First-principles data

crystal; space group; system; functional; result
rock-salt AgCl; Fm-3m, cubic; [001] axis strained uniaxially by +1.5%; GFN1-xTB (tight binding); "strain-induced change in total energy 1.168 meV/atom; uniaxial stress σ (positive in tension) 1.134 GPa"
Pb₂HfTiO₆; I4mm, tetragonal; (100) biaxial strain, ε = +1%; PET-OMAD-S+D3(BJ) (machine-learned potential); "strain-induced change in total energy 1.860 meV/atom; half-trace of the in-plane stress tensor (compression negative) 2.312 GPa"